First-principles data

Within r²SCAN, Ca3MgTe8 (space group R-3) is found to have a mixing enthalpy with respect to Pa-3 MgTe2 and Pa-3 CaTe2 of 6.386 meV per atom.